Simulation summary

Task: estimate the DD-PBE0 result for amorphous InGaZnO<sub>4</sub> (quenching rate = 270 K/ps) with one O atom replaced by N (at the oxygen position bound to zinc at 1.89, 1.95 and 2.10 Å and to indium at 2.17 Å before defect formation) (remark: a learned potential made the glass; not checked against measurements, and a related check on crystals missed; one site in one model).
Answer: energy of the oxygen vacancy filling reaction with half a molecule of N<sub>2</sub> (defect charge 0 unfilled and -1 filled, Fermi level at the conduction band minimum, negative if favoured) -0.33 eV and energy of the oxygen vacancy filling reaction with half a molecule of N<sub>2</sub> (defect charge +2 unfilled and -1 filled, Fermi level at the conduction band minimum, negative if favoured) -1.72 eV